Simulation summary

Compound, Space group, Case, Theory, Remark, Result
monoclinic HfO2, P21/c, "In on Hf's site next to a vacancy of O, on the O site with 3 Hf neighbours at a mean 2.08 Å, net spin 1 μB at charge +2 and 0 μB at charge +1", HISS, such values missed their lab check, "effective harmonic phonon energy of the q = +2 potential energy curve in the +2/+1 configuration coordinate diagram 28 meV; relaxation energy in charge state +1, from the equilibrium geometry of charge state +2 1.52 eV; Huang-Rhys parameter for charge state +1, from the relaxed geometry of charge state +2 44; effective harmonic phonon energy of the q = +1 potential energy curve in the +2/+1 configuration coordinate diagram 30 meV; photoluminescence linewidth at 0 K for recombination of a conduction-band electron with the defect in charge state +2 0.58 eV"
indium gallium zinc oxide, P2/m, "selenium-for-oxygen substitution, ordered-cation cell, O site, neighbours 1 Ga + 3 In, d_avg = 2.15 Å, M = 1 μB (q = +1), M = 0 μB (q = 0), metastable at q = +1", r2SCAN meta-GGA, one charge is never the lowest (negative U); such values missed their lab check, "effective harmonic phonon energy of the q = +1 potential energy curve in the +1/0 configuration coordinate diagram 20 meV; relaxation energy in charge state 0, from the equilibrium geometry of charge state +1 0.68 eV; Huang-Rhys parameter for charge state 0, from the relaxed geometry of charge state +1 20; effective harmonic phonon energy of the q = 0 potential energy curve in the +1/0 configuration coordinate diagram 26 meV; photoluminescence linewidth at 0 K for recombination of a conduction-band electron with the defect in charge state +1 0.42 eV"